Simulation summary

KPS (P21/m) | DFT (LDA) | min. optical phonon freq. at Γ (imag. as negative) -170.7 1/cm
BaTiIrGa (#216) | TM | formation enthalpy 0.13 eV per atom
1T-platinum disulfide (#164), +2.25% [1-100]/[0001] shear strain | HSE06+D3 | min. optical phonon freq. at Γ (imag. as negative) 325.9 1/cm
ZrNb2Mo3 (P4/mmm), on the lattice of TiNb2Mo3 | DFT-PBEsol | DOS near EF (about ±0.2 eV) 0.874 states/eV per atom | direction-averaged Drude plasma frequency 7.971 eV | Drude plasma frequency for light polarized in the basal plane 8.191 eV | free-carrier plasma energy in the c direction 7.511 eV | mean ρ0 × λ over crystal directions 6.017 10⁻¹⁶ Ω m² | ab-plane ρ × λ 5.731 10⁻¹⁶ Ω m²
Y₂AuAg (#38) | hybrid DFT (HSE06) | formation enthalpy -0.62 eV per atom
ZrTiTa₂Mo₆ (#38), -1.5% (001) biaxial strain | EAM (force field) | volume 16.4 Å³/atom
C₅Ge₃Si₂ (#160) | hybrid DFT (HSE06) | formation enthalpy 0.58 eV per atom
ScZnAsO (P4/nmm) | DFT-PBEsol | min. optical phonon freq. at Γ (imag. as negative) 42.44 1/cm